ZrGeSi2O8 [C2/m], +0.8% biaxial strain in the (001) plane; PET-OMAD-S (machine-learned potential); strain energy per atom 1.458 meV atom⁻¹; ⟨σ∥⟩ (tension positive) 3.108 GPa
W5GeSi2 [No. 46], (100) plane strained biaxially by +1.2%; PET-MAD-S 1.6 (machine-learned potential); strain energy per atom 6.393 meV atom⁻¹; ⟨σ∥⟩ (tension positive) 5.871 GPa